DFT results

compound & space group & functional & result \\
\hline
Mg2PdAu4 & I4/mmm & DFT-r2SCAN & elastic stiffness constant C11 198 GPa; elastic stiffness constant C12 72.0 GPa; elastic stiffness constant C13 88.1 GPa; elastic stiffness constant C33 137 GPa; elastic stiffness constant C44 48.4 GPa; elastic stiffness constant C66 22.8 GPa \\
Ag3S4Si & Pmn2_1 & DFT-r2SCAN & elastic stiffness constant C11 64.3 GPa; elastic stiffness constant C12 40.3 GPa; elastic stiffness constant C13 56.9 GPa; elastic stiffness constant C22 65.2 GPa; elastic stiffness constant C23 62.5 GPa; elastic stiffness constant C33 107 GPa \\
Ca4NF5 & Immm & DFT-r2SCAN & elastic stiffness constant C44 24.1 GPa; elastic stiffness constant C55 49.3 GPa; elastic stiffness constant C66 45.1 GPa \\
Se4TaW & Pm & r²SCAN+rVV10 & elastic stiffness constant C46 3.3 GPa \\
Li2IrIn & F-43m & DFT-r2SCAN & elastic stiffness constant C11 107 GPa; elastic stiffness constant C12 82.9 GPa; elastic stiffness constant C44 53.9 GPa \\
AgPd5Sc6 & Immm & DFT-r2SCAN & elastic stiffness constant C11 168 GPa; elastic stiffness constant C12 94.9 GPa; elastic stiffness constant C13 83.5 GPa; elastic stiffness constant C22 156 GPa; elastic stiffness constant C23 95.5 GPa; elastic stiffness constant C33 169 GPa \\
GdInRh & P-62m & DFT-r2SCAN & elastic stiffness constant C11 142 GPa; elastic stiffness constant C12 89.2 GPa; elastic stiffness constant C13 86.7 GPa; elastic stiffness constant C33 128 GPa; elastic stiffness constant C44 44.2 GPa \\
In2Rb4S5 & P-1 & r²SCAN+rVV10 & elastic stiffness constant C44 11.1 GPa; elastic stiffness constant C55 7.1 GPa; elastic stiffness constant C66 10.4 GPa; elastic stiffness constant C14 -0.9 GPa; elastic stiffness constant C15 2.8 GPa; elastic stiffness constant C16 0.4 GPa \\